1. CoO$_{2}$ in Pnnm, No. 58: r²SCAN formation energy -1.12 eV per atom
2. SrCa3B16O28 in Pm: r²SCAN formation energy -2.80 eV per atom
3. Cs$_{2}$Mg$_{2}$FeTe$_{4}$ in Ibam, No. 72: PBE formation energy -0.77 eV per atom
4. Cs$_{2}$LiCoCl$_{6}$ in P-3m1, No. 164: r²SCAN formation energy -1.74 eV per atom
5. MnSiO$_{3}$ in Pbcn, No. 60: r2SCAN+U formation energy -2.71 eV per atom; vs measured: MnSiO3 (rhodonite, P-1): formation enthalpy = -1321.6 kJ/mol, or -2.7395 eV/atom (298.15 K)
6. NaSnAs in P6$_{3}$mc, No. 186: rev-vdW-DF2 formation energy -0.35 eV per atom
7. V$_{2}$O$_{4}$F in Pmmn, No. 59: r²SCAN formation energy -2.62 eV per atom
8. VOBr in Pmmn: r2SCAN+rVV10 formation energy -2.00 eV per atom